Crystal  Symmetry  Case  Method  Energy of cleavage [J m-2]
HfSSe  Cm  sheet, 1 layer  PBE+D3(BJ)  0.4
ordered In0.5Ga0.5S0.5Se0.5  Cm  free-standing 2D crystal, thickness of 2 layers  r²SCAN+D3(BJ)  0.3